DFT results

[PBE] Zn4Hf3ZrO12 (space group R3) (remark: doubtful: it includes the strain energy of another functional's geometry): alloy formation enthalpy from the R3c parent compounds ZnZrO3 and ZnHfO3 = 0.141 meV/atom
[PBE] Zn4HfZr3O12 (space group R3) (remark: doubtful: it includes the strain energy of another functional's geometry): alloy formation enthalpy from the R3c parent compounds ZnZrO3 and ZnHfO3 = 0.221 meV/atom